PBEsol predicts that Pb$_{3}$SnCl$_{8}$ (space group Cm) has a direction-averaged optical dielectric constant of 4.579 and a long-wavelength refractive index n$_{∞}$ averaged over polarisation directions of 2.140.
BLYP+U+D3(BJ) gives Ag$_{2}$CuC$_{3}$N$_{3}$Se$_{2}$S (space group Cm) a direction-averaged optical dielectric constant of 3.875 and a long-wavelength refractive index n$_{∞}$ averaged over polarisation directions of 1.969.